Simulation summary

formula & space group & functional & remark & heat of formation [eV atom⁻¹] & experimental value \\
\hline
RuMn₂C₆N₆ & P-31m & MACE-MPA-0 (machine-learned potential) & not the ground state & 0.06 & - \\
Ta5Pb & Cmmm & rVV10 & - & 0.21 & - \\
Al₆PtNiRh₄ & I4/mmm & r²SCAN-L & - & -0.96 & - \\
Cd₃MgF₈ & Immm & HSE06 & doubtful: it includes the strain energy of another functional's geometry & -2.64 & - \\
B₃AlP₃As & Amm2 & LDA & - & -0.09 & - \\
Ag₄TeSe & P4mm & MACE-MPA-0 (machine-learned potential) & - & -0.08 & - \\
Ta2Nb4C3 & P-3m1 & PBEsol & - & -0.59 & - \\
CoSi₂ & I4/mcm & LDA & - & -0.50 & CoSi2 (Fm-3m): formation enthalpy = -24.6 kcal/mol (298 K) \\